Computed values

formula	space group	method	heat of formation [eV atom⁻¹]	observed
Nb3Ni	Pm-3n	DFT-r2SCAN	-0.1	-
zinc blende strontia	#216	r²SCAN+rVV10	-2.8	SrO (NaCl type, Fm-3m): formation enthalpy -592 kJ/mol (298 K)